DFT results

Within r²SCAN, an O atom (bonded to 2 In and 2 Zn; 3.98 Å from the defect) at an O vacancy (charge +2; the missing O was bonded to 2 In and 2 Zn; nearest metals Zn at 2.2 Å, In at 2.4 Å, In at 2.4 Å, Ga at 3.0 Å and Zn at 3.5 Å) in amorphous InGaZnO4 (remark: not checked against measurements; a learned potential made the glass; includes a lasting rearrangement of the glass; without the cell's charged background, about 0.2 eV higher per unit of positive charge; with the core hole its sign may differ) is found to have an initial-state O 1s core-level shift (CLS) from the mean O binding energy in the defect-free film of 0.06 eV and an O 1s binding energy shift in the initial-state approximation, relative to the same atom without the defect of 0.17 eV.